Ba$_{6}$S$_{3}$Se$_{5}$Zr in Fmm2 / HSE06 / calculated band gap 2.90 eV